First-principles data

| crystal | symmetry | functional | remark | formation energy referenced to the P3m1 phases of TaSi$_{3}$C$_{4}$ and NbSi$_{3}$C$_{4}$ [meV per atom] |
|---|---|---|---|---|
| Ta2NbSi9C12 | P31m | LDA | doubtful: it includes the strain energy of another functional's geometry | 0.033 |